Simulation summary

Q: What does DD-PBE0 on HSE06 geometries give for interstitial Co in wurtzite GaN (P63mc) (charge +2, spin 3/2, about C3v symmetry, nucleus: Ga with 4 N at 1.93 to 2.00 Å, 4.03 Å from the atom with the most spin, mean of 3 alike) (remark: the isotropic part lacks core polarization)?
A: The isotropic hyperfine parameter a(⁶⁹Ga) is 24.5 MHz and the Ga-69 dipolar hyperfine constant A_dip (A∥ = A_iso + 2A_dip) is 2.62 MHz.

Q: What does DD-PBE0 on HSE06 geometries give for N on O's site in InGaZnO4 (P2/m) (Ga and Zn ordered in rows, charge +1, spin 1, on the O site with 2 Ga and 2 Zn at a mean 1.99 Å, about Cs symmetry, nucleus: Ga with 4 O at 1.87 to 2.19 Å and 1 N at 1.95 Å, 1.95 Å from the atom with the most spin) (remark: this charge is never the stable one; the isotropic part lacks core polarization)?
A: The isotropic hyperfine parameter a(⁶⁹Ga) is -84.7 MHz and the Ga-69 dipolar hyperfine constant A_dip (A∥ = A_iso + 2A_dip) is 1.11 MHz.

Task: estimate the DD-PBE0 on HSE06 geometries result for Cr replacing Ga in monoclinic gallium oxide (charge 0, spin 3/2, on the Ga site with 6 O at a mean 2.00 Å, about Cs symmetry, nucleus: Ga with 4 O at 1.83 to 1.87 Å, 3.35 Å from the atom with the most spin, mean of 2 alike) (remark: the isotropic part lacks core polarization).
Answer: isotropic hyperfine parameter a(⁶⁹Ga) 10.9 MHz and Ga-69 dipolar hyperfine constant A_dip (A∥ = A_iso + 2A_dip) 0.81 MHz